DFT results

According to r²SCAN, Ag3Li5 (space group No. 65) has a formation enthalpy of -0.14 eV atom⁻¹.
At the r²SCAN+rVV10 level, GaPt2SbZr2 (space group No. 122) shows a formation enthalpy of -1.13 eV atom⁻¹.
According to HSE06, Mg5S3SeTe (space group No. 44) has a formation enthalpy of -1.40 eV atom⁻¹.
At the PET-MAD-S 1.6 (machine-learned potential) level, Mo2PSn (space group No. 31) shows a formation enthalpy of -0.15 eV atom⁻¹.